{"compound": "Si(001)–Al2O3 interface", "system": "Al atom (bonded to 3 O at 1.73 to 1.84 Å and 1 Al at 2.46 Å; 1.6 Å from the defect's centre; 7.2 Å into the amorphous Al2O3 from the other interface) at an O vacancy (charge 0; 6.7 Å into the amorphous Al2O3 from the interface) in a stack", "method": "HSE06", "remark": "one small model of the interface; includes a wider rearrangement of the stack", "q_IAO(Al) in the ground state [e]": 0.91}